Simulation summary

Calculations on the dissociation of adsorbed HCOOH into adsorbed CHOH and O on Cl-precovered Mo(110) (5.3 Cl atoms per nm²) (1.12 nm² surface supercell) with harmonic transition-state theory on r²SCAN+rVV10//rev-vdW-DF2 (remark: the same calculation in rev-vdW-DF2 missed its lab check on clean surfaces' barriers; the barrier may be too high, as the path starts above the reactants' lowest state; the layer rearranges into a higher form than its reference, and a lower one may exist) yield a common logarithm of the rate constant of the back reaction in s⁻¹ per site, at 300 °C and unit coverages of -0.8. Calculations on the reaction Al(CH3CH(CH2)CH3)2(Cp)* → Al(CH3CH(CH2)CH3)2* + (Cp)* on Al-terminated θ-CuAl2(001) with harmonic transition-state theory on RPBE//rev-vdW-DF2 (remark: an earlier saddle may be higher; no saddle was found on the path) yield a common logarithm of the rate constant of the back reaction in s⁻¹ per site, at 300 °C and unit coverages of 6.0 and a log10 γ at 300 °C, γ = reaction probability per gas-surface collision of -10.7. Calculations on the dissociation of adsorbed AlFI3 into adsorbed AlFI2 and I on the Al/Ir-terminated IrAl(110) surface with harmonic transition-state theory on RPBE//rev-vdW-DF2 (remark: the saddle has no imaginary mode on a rigid slab; the barrier may be too low, as DFT didn't follow the whole path) yield a common logarithm of the rate constant of the back reaction in s⁻¹ per site, at 300 °C and unit coverages of 6.7. With harmonic transition-state theory on rev-vdW-DF2, we obtain for the reaction SiH3OH* → SiH2OH* + H* on Ru(10-11) (remark: this method missed its lab check on barriers; it probably has a faster way to split; no saddle, as the path falls straight to the products; a reactant or product has no intact minimum; further bonds break past the saddle) a common logarithm of the rate constant of the back reaction in s⁻¹ per site, at 300 °C and unit coverages of 5.9. Calculations on the reaction Ta(CH3)3Cl2* + AlH(CH3)2* → Ta(CH3)3Cl* + AlH(CH3)2Cl* on the Al-terminated Al3Ta(110) surface with harmonic transition-state theory on r²SCAN+rVV10//rev-vdW-DF2 (remark: the same calculation in rev-vdW-DF2 missed its lab check on barriers; DFT didn't follow the whole path) yield a common logarithm of the rate constant of the back reaction in s⁻¹ per site, at 300 °C and unit coverages of -6.6. With harmonic transition-state theory on RPBE//rev-vdW-DF2, we obtain for HCl* → Cl* + H* on Co(0001) (remark: the path may rise further; only an estimate, as no saddle converged) a common logarithm of the rate constant of the back reaction in s⁻¹ per site, at 300 °C and unit coverages of -2.1 and a log10 γ at 300 °C, γ = reaction probability per gas-surface collision of -5.9. With harmonic transition-state theory on r²SCAN+rVV10//rev-vdW-DF2, we obtain for the dissociation of adsorbed SiI3 into adsorbed SiI2 and I on the Ni/Si-terminated NiSi(111) surface (remark: the same calculation in rev-vdW-DF2 missed its lab check on barriers; the surface itself rearranges; a bond is so stretched that an adsorbate may be little more than its pieces) a common logarithm of the rate constant of the back reaction in s⁻¹ per site, at 300 °C and unit coverages of 2.5. With harmonic transition-state theory on optB88-vdW//rev-vdW-DF2, we obtain for fluorine transfer from adsorbed SiH2F to the Si-terminated (10-11) surface of hexagonal MoSi2 to form adsorbed SiH2 (remark: the same calculation in rev-vdW-DF2 missed its lab check on barriers; the surface itself rearranges; further bonds break past the saddle) a common logarithm of the rate constant of the back reaction in s⁻¹ per site, at 300 °C and unit coverages of 10.0. With harmonic transition-state theory on optB88-vdW//rev-vdW-DF2, we obtain for the dissociation of adsorbed AlFI2 into adsorbed AlFI and I on the Al/Rh-terminated RhAl(110) surface (remark: the same calculation in rev-vdW-DF2 missed its lab check on barriers; a pose with a barely broken bond is lower) a common logarithm of the rate constant of the back reaction in s⁻¹ per site, at 300 °C and unit coverages of 10.7. With harmonic transition-state theory on r²SCAN+rVV10//rev-vdW-DF2, we obtain for the elementary step CoH* → Co* + H* on the (110) surface of CoAl with mixed Al/Co termination (remark: the same calculation in rev-vdW-DF2 missed its lab check on barriers; the energy of spin polarization is rev-vdW-DF2's; the program warned about an electronic state; the slab's lower magnetic state isn't used) a common logarithm of the rate constant of the back reaction in s⁻¹ per site, at 300 °C and unit coverages of 9.9. With harmonic transition-state theory on RPBE//rev-vdW-DF2, we obtain for the reaction cyclo[CH(CH2CH3)CH2CH2CH2CH2]* → cyclo[C(CH2CH3)CH2CH2CH2CH2]* + H* on Ni-terminated δ-Ni2Si(100) (axes b < a < c) a common logarithm of the rate constant of the back reaction in s⁻¹ per site, at 300 °C and unit coverages of 8.9 and a log10 γ at 300 °C, γ = reaction probability per gas-surface collision of -16.5. With harmonic transition-state theory on optB88-vdW//rev-vdW-DF2, we obtain for the elementary step CH2CHCHCH2* + * → CH2CHCHCH* + H* on C54-TiSi2(111) with Si termination (remark: the same calculation in rev-vdW-DF2 missed its lab check on barriers; the surface itself rearranges) a common logarithm of the rate constant of the back reaction in s⁻¹ per site, at 300 °C and unit coverages of 5.4. Calculations on the reaction TiHCl3* → TiCl3* + H* on Al-terminated γ-TiAl(110) with harmonic transition-state theory on RPBE//rev-vdW-DF2 (remark: may include the slab's own magnetism) yield a common logarithm of the rate constant of the back reaction in s⁻¹ per site, at 300 °C and unit coverages of 8.0. With harmonic transition-state theory on optB88-vdW//rev-vdW-DF2, we obtain for the reaction Si3H8* + Cl* → SiH3SiH2SiH2* + HCl* on Si-terminated Mo5Si3(110) (remark: the same calculation in rev-vdW-DF2 missed its lab check on barriers; a bond is so stretched that an adsorbate may be little more than its pieces; only an estimate, as no saddle converged; a reactant or product has no intact minimum) a common logarithm of the rate constant of the back reaction in s⁻¹ per site, at 300 °C and unit coverages of 12.3. With harmonic transition-state theory on rev-vdW-DF2, we obtain for the reaction Rh(cod)(Cp)* + O* → Rh(cyclo[CH2CH2CHCHCH2CHCHCH])(Cp)* + OH* on Rh(111) (cod: 1,5-cyclooctadiene) (remark: this method missed its lab check on barriers; a bond is so stretched that an adsorbate may be little more than its pieces; DFT didn't follow the whole path) a common logarithm of the rate constant of the back reaction in s⁻¹ per site, at 300 °C and unit coverages of -9.5. With harmonic transition-state theory on optB88-vdW//rev-vdW-DF2, we obtain for the reaction Al(CH3)* → Al* + CH3* on Al/Ni-terminated NiAl(110) precovered with 12.8 Al per nm² (0.94 nm² surface supercell) (remark: the same calculation in rev-vdW-DF2 missed its lab check on clean surfaces' barriers; the surface itself rearranges) a common logarithm of the rate constant of the back reaction in s⁻¹ per site, at 300 °C and unit coverages of 9.4. With harmonic transition-state theory on RPBE//rev-vdW-DF2, we obtain for the reaction C6H6* → CHCHCHCHCHCH* on Cu(111) a common logarithm of the rate constant of the back reaction in s⁻¹ at 300 °C of 10.7 and a log10 γ at 300 °C, γ = reaction probability per gas-surface collision of -31.4. With harmonic transition-state theory on RPBE//rev-vdW-DF2, we obtain for the reaction CH3C* → CH3* + C* on Sc/Si-terminated ScSi(010) (axes c < a < b) (remark: the program warned about an electronic state) a common logarithm of the rate constant of the back reaction in s⁻¹ per site, at 300 °C and unit coverages of 3.6. With harmonic transition-state theory on RPBE//rev-vdW-DF2, we obtain for SiH2Cl* → SiHCl* + H* on W(110) a common logarithm of the rate constant of the back reaction in s⁻¹ per site, at 300 °C and unit coverages of 8.7. With harmonic transition-state theory on rev-vdW-DF2, we obtain for CHOH_ads → COH_ads + H_ads on silicon-terminated tetragonal WSi2(112) (remark: this method missed its lab check on barriers) a common logarithm of the rate constant of the back reaction in s⁻¹ per site, at 300 °C and unit coverages of 3.5. With harmonic transition-state theory on RPBE//rev-vdW-DF2, we obtain for the reaction Al(CH3)2ClF* + TiF3* → Ti(CH3)F3* + Al(CH3)ClF* on the Al-terminated Al3Ti(110) surface a common logarithm of the rate constant of the back reaction in s⁻¹ per site, at 300 °C and unit coverages of -1.8. With harmonic transition-state theory on r²SCAN+rVV10//rev-vdW-DF2, we obtain for SiH3N(CH3)2* dissociation to SiH2N(CH3)2* + H* on Si-terminated IrSi(011) (cell axes ordered b < a < c) (remark: the same calculation in rev-vdW-DF2 missed its lab check on barriers; it probably has a faster way to split; the saddle is mainly another motion than the bond's breaking) a common logarithm of the rate constant of the back reaction in s⁻¹ per site, at 300 °C and unit coverages of -3.6 and a log10 γ at 300 °C, γ = reaction probability per gas-surface collision of 0.0. With harmonic transition-state theory on RPBE//rev-vdW-DF2, we obtain for dissociation of adsorbed Si2H6 into 2 adsorbed SiH3 on the Si-terminated TaSi2(10-12) surface (remark: it probably has a faster way to split; no saddle, as the path falls straight to the products) a common logarithm of the rate constant of the back reaction in s⁻¹ per site, at 300 °C and unit coverages of 7.4 and a log10 γ at 300 °C, γ = reaction probability per gas-surface collision of -3.1. Calculations on the reaction CH2CCHC* → CH2C* + CHC* on Si-terminated PtSi(011) (axes b < a < c) with harmonic transition-state theory on r²SCAN+rVV10//rev-vdW-DF2 (remark: the same calculation in rev-vdW-DF2 missed its lab check on barriers; the surface itself rearranges) yield a common logarithm of the rate constant of the back reaction in s⁻¹ per site, at 300 °C and unit coverages of 4.8.